Simulation summary

[r²SCAN] 4H-silicon carbide [No. 186], As–C defect pair (As(Si)–C(i)), 4H polytype, charge 0, Cs symmetry, local vibrational mode: the highest of 2, mainly a stretch of C-C: ¹²C→¹³C isotope shift of the harmonic frequency for the defect's C atom = -31.1 cm^-1, ¹²C→¹³C isotope shift of the harmonic frequency for one C atom 1.40 Å from the defect's C = -23.2 cm^-1
[r²SCAN] A-lanthanum oxide, interstitial O (O(i)), charge 0, at a 6-fold site of O, Ci but nearly C2h symmetry, local vibrational mode: the only one, mainly a stretch of O-O (remark: its lab check passed, but had no case like this): Δω_harm (¹⁶O → ¹⁸O at the defect O) = -26.4 cm^-1, harmonic ¹⁶O → ¹⁸O isotope shift for an O atom 1.45 Å from the defect O atom = -26.4 cm^-1
[r²SCAN] wurtzite gallium nitride, B–Mg defect pair (B(Ga)–Mg(Ga)), charge 0, C1 symmetry, local vibrational mode: the 9th highest of 9, in a phonon gap (remark: its lab check passed, but had no case like this): Δω_harm (¹¹B→¹⁰B at defect B) = 3.4 cm^-1